First-principles data

LAK run on oxygen vacancy in TiN(111)/a-HfO2/TiN(111) stack with 5.2 extra O atoms per nm², in amorphous HfO2, 3.6 Å from the outermost electrode layer at interface 1, site with 4 Hf nearest neighbours, areal density 8.6×10¹³ cm⁻² (remark: one site in one model; includes a wider rearrangement of the stack; only its sign was checked against measurements) finished: shift of the electron barrier (positive if the effective work function rises) = -0.06 eV